{"compound": "cubic LiCo₂Ge", "space_group": "Fm3̄m", "system": "(100) face, outermost layer LiGe, subsurface 2 Co", "method": "DFT-r2SCAN", "work function [eV]": 2.92}
{"compound": "hexagonal NdAgPb", "space_group": "P6₃mc", "system": "(101̄2) face, outermost layer a half layer of Ag, subsurface Pb", "method": "DFT-r2SCAN", "work function [eV]": 3.87}
{"compound": "Zr8Co2N", "space_group": "C2/m", "system": "(100) surface, ending in Zr over N", "method": "DFT-r2SCAN", "work function [eV]": 3.31}
{"compound": "NaCl-type scandium antimonide", "system": "(111) face, outermost layer a half layer of Sb, subsurface Sc", "method": "r2SCAN+rVV10", "work function [eV]": 5.21}
{"compound": "cubic Y₁₂Ni₆Sn", "space_group": "Im3̄", "system": "(211) face, outermost layer Y, subsurface a half layer of Y and Ni", "method": "DFT-r2SCAN", "work function [eV]": 3.05}
{"compound": "tetragonal Co₄Ni", "space_group": "I4/m", "system": "(101) face, outermost layer Co, subsurface Co and Ni", "method": "DFT-r2SCAN", "work function [eV]": 4.24}
{"compound": "CrB-type yttrium monosilicide", "system": "(001) face, outermost layer YSi, subsurface YSi", "method": "DFT-r2SCAN", "work function [eV]": 3.12}
{"compound": "cubic Sc₃InO", "space_group": "Pm3̄m", "system": "(100) face, outermost layer Sc₂O, subsurface ScIn", "method": "DFT-r2SCAN", "work function [eV]": 3.11}
{"compound": "orthorhombic RhAsS", "space_group": "Pca2₁", "system": "(001) face, outermost layer As, subsurface Rh", "method": "DFT-r2SCAN", "work function [eV]": 5.13}
{"compound": "tetragonal MnPt₈", "space_group": "I4/mmm", "system": "(100) face, outermost layer MnPt₂, subsurface 3 Pt", "method": "DFT-r2SCAN", "work function [eV]": 4.68}
{"compound": "tetragonal Hf₂Al", "space_group": "I4/mcm", "system": "(100) face, outermost layer a half layer of Al, subsurface Hf", "method": "DFT-r2SCAN", "work function [eV]": 4.07}
{"compound": "tetragonal CaPt₂Al₂", "space_group": "I4/mmm", "system": "(101) face, outermost layer a half layer of Ca, subsurface Al", "method": "DFT-r2SCAN", "work function [eV]": 3.25}